DFT results

LAK predicts that B2 TiRh (space group Pm3̄m) (crystal structure from r2SCAN) (remark: the lattice has imaginary phonons at 295 K in one or more functionals) has a ρ₀λ product (constant mean free path approximation) of 5.42 ×10⁻¹⁶ Ω m².
r2SCAN + spin-orbit coupling gives orthorhombic OsB₂ (space group Pmmn) (r2SCAN-optimized geometry with lattice parameters a < c < b) a resistivity–mean free path product for transport along a, constant-λ approximation of 19.2 ×10⁻¹⁶ Ω m², a ρ₀λ product along b (constant mean free path approximation) of 13.6 ×10⁻¹⁶ Ω m², a resistivity–mean free path product for transport along c, constant-λ approximation of 16.8 ×10⁻¹⁶ Ω m² and a ρ×λ figure of merit (constant mean free path, from the isotropic average of the conductivity tensor) of 16.2 ×10⁻¹⁶ Ω m².
r²SCAN predicts that CaCo₂Si₂ (space group I4/mmm) (remark: not checked against measurements) has a resistivity–mean free path product for transport along a, constant-λ approximation of 18.9 ×10⁻¹⁶ Ω m², a resistivity–mean free path product for transport along c, constant-λ approximation of 12.7 ×10⁻¹⁶ Ω m² and an orientation-averaged ρ₀λ figure of merit in the constant-mean-free-path approximation of 16.3 ×10⁻¹⁶ Ω m².
r2SCAN + spin-orbit coupling predicts that LiRhGa₂ (space group Fm3̄m) (remark: not checked against measurements) has a ρ₀λ product (constant mean free path approximation) of 8.27 ×10⁻¹⁶ Ω m².
r2SCAN + spin-orbit coupling predicts that CsCl-type LiHg (space group Pm-3m) (r2SCAN structure) has a ρ₀λ product (constant mean free path approximation) of 9.46 ×10⁻¹⁶ Ω m².
r2SCAN + spin-orbit coupling gives rock salt YSe (space group Fm3̄m) (crystal structure from r2SCAN) (remark: the lattice has imaginary phonons at 295 K in one or more functionals) a ρ₀λ product (constant mean free path approximation) of 10.7 ×10⁻¹⁶ Ω m².
LAK predicts that SrPd₂Sb₂ (space group P4/nmm) (crystal structure from r2SCAN) has a resistivity–mean free path product for transport along a, constant-λ approximation of 14.3 ×10⁻¹⁶ Ω m², a resistivity–mean free path product for transport along c, constant-λ approximation of 43.4 ×10⁻¹⁶ Ω m² and a ρ×λ figure of merit (constant mean free path, from the isotropic average of the conductivity tensor) of 18.4 ×10⁻¹⁶ Ω m².
LAK gives C14 Laves phase KNa₂ (crystal structure from r2SCAN) (remark: a lower, magnetic state may exist) a resistivity–mean free path product for transport along a, constant-λ approximation of 23.4 ×10⁻¹⁶ Ω m², a resistivity–mean free path product for transport along c, constant-λ approximation of 22.7 ×10⁻¹⁶ Ω m² and a ρ×λ figure of merit (constant mean free path, from the isotropic average of the conductivity tensor) of 23.2 ×10⁻¹⁶ Ω m².
r2SCAN + spin-orbit coupling predicts that D022 TaPd₃ (space group I4/mmm) (remark: not checked against measurements) has a resistivity–mean free path product for transport along a, constant-λ approximation of 14.0 ×10⁻¹⁶ Ω m², a resistivity–mean free path product for transport along c, constant-λ approximation of 18.8 ×10⁻¹⁶ Ω m² and an orientation-averaged ρ₀λ figure of merit in the constant-mean-free-path approximation of 15.3 ×10⁻¹⁶ Ω m².
RPBE predicts that ZrBe₂ (space group P6/mmm) (remark: not checked against measurements; the lattice has imaginary phonons at 295 K in one or more functionals) has a resistivity–mean free path product for transport along a, constant-λ approximation of 12.8 ×10⁻¹⁶ Ω m², a resistivity–mean free path product for transport along c, constant-λ approximation of 6.89 ×10⁻¹⁶ Ω m² and an orientation-averaged ρ₀λ figure of merit in the constant-mean-free-path approximation of 9.95 ×10⁻¹⁶ Ω m².
HSE06 gives Ba₂Pd (space group Pnma) (after r2SCAN structural relaxation, unit cell with b < a < c) a resistivity–mean free path product for transport along a, constant-λ approximation of 28.1 ×10⁻¹⁶ Ω m², a ρ₀λ product along b (constant mean free path approximation) of 32.9 ×10⁻¹⁶ Ω m², a resistivity–mean free path product for transport along c, constant-λ approximation of 56.6 ×10⁻¹⁶ Ω m² and a ρ×λ figure of merit (constant mean free path, from the isotropic average of the conductivity tensor) of 35.9 ×10⁻¹⁶ Ω m².
PBEsol gives ZrCu₂P₂ (space group P3̄m1) (crystal structure from r2SCAN) a resistivity–mean free path product for transport along a, constant-λ approximation of 43.1 ×10⁻¹⁶ Ω m², a resistivity–mean free path product for transport along c, constant-λ approximation of 26.6 ×10⁻¹⁶ Ω m² and a ρ×λ figure of merit (constant mean free path, from the isotropic average of the conductivity tensor) of 35.7 ×10⁻¹⁶ Ω m².